Calculated properties

| Crystal | System | Method | Remark | Segregation energy from a substitutional site in bulk Mo (negative if bound) [eV] |
|---|---|---|---|---|
| Ta impurity at the bcc-Mo Σ19(116)[1-10] STGB | solute on the Mo site 3.8 Å away from the interface plane, boundary area of 0.61 nm² per solute atom | DFT (r2SCAN) | this method missed its lab check | 0.06 |